Yb2Ti2O7 in Fd-3m | HSE06 | computed band gap 4.15 eV
C7H8Br3N in P21/c | HSE06 | computed band gap 3.38 eV
C26H32N6NiO8 in P-1 | r²SCAN+rVV10 | computed band gap 2.17 eV
K₂NaLaF₆ in P2₁/c, #14 | HSE06 | computed band gap 8.62 eV
Sr₂CaIn₂As₄ in C2/m, #12 | HSE06 | computed band gap 0.73 eV
AgAlSiS₄ in I4̄, #82 | HSE06 | computed band gap 4.03 eV
RbSrUBr₆ in P3̄1c, #163 | HSE06 | computed band gap 3.29 eV
C8H12Cl4N4S2Zn in P-1 | HSE06 | computed band gap 4.09 eV
Ag₂CdSiSe₂S₂ in C2, #5 | GW (G0W0 from r²SCAN) | computed band gap 1.85 eV
KBeMnS₃ in Cmcm, #63 | HSE06 | computed band gap 1.22 eV
WMo₂Te₄Se₂ in P3m1, #156 | HSE06 | computed band gap 0.87 eV
Ba₃Mg₇Zn₄ in C2/m, #12 | r²SCAN | computed band gap 0.00 eV